Simulation summary

1. BaZnO2 (space group Pnma): HSE06 hybrid DFT calculated band gap 3.91 eV
2. HgZn3STe3 (space group P3m1, no. 156), neutral Zn-on-Te antisite defect (next to 4 Zn), 32-atom supercell, elemental reference states: r2SCAN meta-GGA (remark: doubtful) E_form 3.43 eV
3. La4PdPtN4 (space group Cmmm, no. 65): DFT (PBEsol) polycrystalline transverse sound velocity 2.553 km/s, Debye temperature derived from elastic moduli 328.3 K
4. CoCu7 (space group P2/m), Ni substituting for Cu (site 4 of 5), 1 in 28: DFT (PBEsol) electronic density of states near the Fermi level (within about 0.4 eV) 0.590 states/eV per atom, spin polarization P close to the Fermi level -40.08 %, net magnetic moment of the simulation cell (spin only) 5.414 Bohr magnetons, maximum site-projected spin moment 1.366 Bohr magnetons
5. RuNiGeSi (space group P21, no. 4): SevenNet-0 (machine-learned potential) average volume per atom 13.4 Å3/atom
6. MnAlSi (space group P4/nmm, no. 129), substitutional Ga on the Al site, substituted fraction x = 1/8: PBEsol+DMFT highest long-lived on-site d-electron moment in the paramagnetic (PM) phase 1.748 Bohr magnetons, largest unscreened (instantaneous) d-shell local moment 2.449 Bohr magnetons
7. Hf2TaS5Te (space group P3m1, no. 156), substitutional P on the S site (site 4 of 5), substituted fraction x = 1/20: HSE06+D3(BJ) energy of substitution 2.76 eV
8. PtTeSe4 (space group C2/m, no. 12): rVV10 average volume per atom 24.6 Å3/atom
9. ordered HfS0.5Se1.5, neutral Se vacancy (site 2 of 3) in a sheet, 36 atoms/cell: DFT (PBEsol) calculated largest spacing between adjacent energy levels near the Fermi level 0.824 eV, calculated occupied-unoccupied gap 0.000 eV
10. ordered Ga0.625Al0.375P (space group Pm, no. 6), neutral P vacancy (site 3 of 8), 32 atoms/cell: r2SCAN+rVV10 (remark: doubtful) net magnetic moment of the simulation cell (spin only) 0.333 Bohr magnetons, maximum site-projected spin moment 0.049 Bohr magnetons
11. Ca3FeN3 (space group Cmcm), (010) surface, 9.9 Å film: r2SCAN meta-GGA net spin moment 0.43 μB/atom
12. Sr4SeSI4 (space group C2/m, no. 12): PET-OMAD-S+D3(BJ) (machine-learned potential) average volume per atom 34.4 Å3/atom
13. Sr2CuF6 (space group Cmce, no. 64), neutral Sr vacancy, 36 atoms/cell: MS0 (remark: doubtful) net magnetic moment of the simulation cell (spin only) 2 Bohr magnetons
14. (0 0 1) nickel diantimonide surface (space group Pa-3, no. 205), 6.2 Å thick: HSE06 hybrid DFT (remark: doubtful: it includes the strain energy of another functional's geometry) γ_surf 0.55 J/m²
15. Ba3ZrFe2O9 (space group P-3m1, no. 164), substitutional S on the O site (next to 2 Fe), S doping level: 3.7%: r2SCAN meta-GGA (remark: doubtful: the cells may differ in a second way, such as a distortion that only some of them made, so their differences needn't come from the stated change) maximum site-projected spin moment 3.534 Bohr magnetons
16. FeCo3Ni2 (space group P3m1, no. 156): DFT (PBEsol) electronic density of states near the Fermi level (within about 0.2 eV) 1.165 states/eV per atom, spin polarization P close to the Fermi level -59.97 %, Hill shear modulus 90.97 GPa, VRH Young's modulus 239.4 GPa, C11 377.6 GPa, C12 145.4 GPa
17. (0 0 1) dimolybdenum carbide surface (space group Pnnm, no. 58), 10.5 Å thick: HISS (remark: doubtful: it includes the strain energy of another functional's geometry) γ_surf 3.50 J/m²
18. Ca2Au6Sb, (10-10)-oriented film, thickness: approx. 11 Å, indexing: ordered cell, substitution: Pt for outermost Au: DFT (PBEsol) electronic density of states near the Fermi level (within about 0.2 eV) 0.371 states/eV per atom
19. Cd2Au2InSn (space group P-4m2, no. 115): DFT (PBEsol) average volume per atom 22.8 Å3/atom
20. In2Ga3AsSb4 (space group Imm2, no. 44): DFT (PBEsol) compression modulus 50 GPa
21. (1 0 0) Nb2Ti3C5 surface (space group C2/m, no. 12), 8.9 Å thick: r2SCAN+D3(BJ)-ATM E_vac − EF 3.91 eV
22. Ru2Rh (space group P-3m1, no. 164), neutral Ru-on-Rh antisite defect, 54-atom host supercell, Rh-rich regime: SevenNet-0 (machine-learned potential) E_form -0.42 eV
23. Ti2TaNb3 (space group P-1): r2SCAN meta-GGA average volume per atom 17.7 Å3/atom
24. (0 1 0) Ga6P5Sb surface (space group Cm, no. 8), 11.7 Å thick: MACE-MPA-0+D3(BJ) (machine-learned potential) γ_surf 0.99 J/m²
25. Ti2Cu3 (space group I4/mmm): HSE06 hybrid DFT calculated band gap 0.00 eV
26. (0 1 0) MgCdSSe surface (space group Pmc21, no. 26), 14.4 Å thick: r2SCAN meta-GGA electron affinity χ 4.11 eV
27. (1 1 0) Sc2AgGa surface (space group P4/mmm, no. 123), 7.0 Å thick: HSE06 hybrid DFT E_vac − EF 3.71 eV
28. Li2BaSiSSe3 (space group Cm), As substituting for S, 1 in 8: r2SCAN+D3(BJ) net magnetic moment of the simulation cell (spin only) 1 Bohr magnetons, maximum site-projected spin moment 0.339 Bohr magnetons
29. BaCu (space group R-3m), La substituting for Ba, 1 in 14: BEEF-vdW electronic density of states near the Fermi level (within about 0.4 eV) 0.835 states/eV per atom
30. Pt7PdGe3Si5 (space group Pm, no. 6), neutral Si vacancy (site 3 of 5), 32 atoms/cell: MS-PBEl electronic density of states near the Fermi level (within about 0.4 eV) 0.237 states/eV per atom
31. (0 1 0) HPbOI surface (space group Pnma, no. 62), 6.3 Å thick: HSE06 hybrid DFT E_vac − E_VBM 5.98 eV
32. (0 0 1) Rh2Sn surface (space group Pnma, no. 62), 4.0 Å thick: SOGGA electronic density of states near the Fermi level (within about 0.2 eV) 1.600 states/eV per atom